Co2 Fe3 Mn1 Ni4 in Pmm2 by HSE06 hybrid DFT (remark: doubtful: it relaxed to a cell whose proportions differ from the given one's by over 8%) => theoretical band gap 0.00 eV
La1 Ni4 Zn2 in I4/mmm, neutral La-on-Zn antisite (LaZn), 28 atoms/cell by GGA-PBEsol => density of states within about 0.4 eV of the Fermi level 0.785 states/eV per atom
CdZn5O6 in C2/m, neutral O vacancy (next to 1 Cd and 5 Zn), 24-atom cell by HSE06 hybrid DFT => mean outward shift of the defect site's first shell of neighbours -0.035 Å, largest shift of a host atom 0.557 Å
C2 Ge5 Si1 in Pm by HSE06 hybrid DFT => theoretical band gap 0.00 eV